hexagonal lanthanum oxide, vacancy on the O sublattice neighboring an Al-for-La substitution, charge -2, spin 1, on the O site with 4 La at a mean 2.39 Å, about C1 symmetry, nucleus: La with 7 O at 2.32 to 2.73 Å, 6.76 Å from the atom with the most spin by HSE06 (remark: hardly checked against measurements for such a metal; the ground state is unsure; probably depends on the cell's size; the orbital term is left out, and may be large; the isotropic part lacks core polarization) -> principal ¹³⁹La hyperfine value (smallest in size) 15.4 MHz, principal ¹³⁹La hyperfine value (middle in size) 16.2 MHz, principal ¹³⁹La hyperfine value (largest in size) 16.4 MHz
a-InGaO (In:Ga = 1:2), O atom (bonded to 2 In and 2 Ga; 2.64 Å from the defect) at an O vacancy (charge +2; the missing O was bonded to 3 In and 1 Ga; nearest metals In at 2.3 Å, In at 2.3 Å, Ga at 2.5 Å, In at 2.9 Å and Ga at 3.6 Å) by HSE06 on r2SCAN geometries (remark: such values missed their lab check; a learned potential made the glass; includes a lasting rearrangement of the glass) -> quadrupole coupling C_Q of ¹⁷O 0.87 MHz